When ScAlN2 [R-3m, No. 166] is calculated with PBEsol (remark: without LO-TO splitting), the highest zone-center phonon frequency is 739 cm-1. When NaAuTe [P63/mmc, No. 194] is calculated with PET-OMat-S (machine-learned potential) (remark: without LO-TO splitting), the highest zone-center phonon frequency is 134 cm-1. We ran PBE+D4 on BaHg [Pm-3m, No. 221] (+2% biaxial strain parallel to (001), zero out-of-plane strain) (remark: without LO-TO splitting) and found that its highest zone-center phonon frequency is 67 cm-1. We ran rev-vdW-DF2 on BiSbTe4 [P-6m2, No. 187] (remark: without LO-TO splitting) and found that its highest zone-center phonon frequency is 131 cm-1. We ran PBE on a sheet of GeTe (remark: without LO-TO splitting) and found that its highest zone-center phonon frequency is 197 cm-1. When anti-CdI2-type Ti2O [P-3m1, No. 164] ((0001)-plane biaxial strain: -3%) is calculated with PBE (remark: without LO-TO splitting), the highest zone-center phonon frequency is 498 cm-1. We ran CHGNet 0.3.0 (machine-learned potential) on MoWO5 [Amm2] (remark: without LO-TO splitting) and found that its highest zone-center phonon frequency is 783 cm-1. We ran Tersoff (force field) on Ge2Si [C2/m, No. 12] (remark: without LO-TO splitting) and found that its highest zone-center phonon frequency is 498 cm-1. When Ga4P2AsSb [I-4] is calculated with GFN1-xTB (tight binding) (remark: without LO-TO splitting), the highest zone-center phonon frequency is 311 cm-1. We ran PBE on Pb2MgS2Se [P-3m1, No. 164] ((0001)-plane biaxial strain: +3%) (remark: without LO-TO splitting) and found that its highest zone-center phonon frequency is 229 cm-1. When InGa3S4 [P3m1, No. 156] is calculated with PET-MAD-S 1.6+D3(BJ) (machine-learned potential) (remark: without LO-TO splitting), the highest zone-center phonon frequency is 352 cm-1. When La2Si2O7 [Fd-3m, No. 227] (-0.8% axial strain in the [001] direction) is calculated with r²SCAN+rVV10 (remark: without LO-TO splitting), the highest zone-center phonon frequency is 685 cm-1.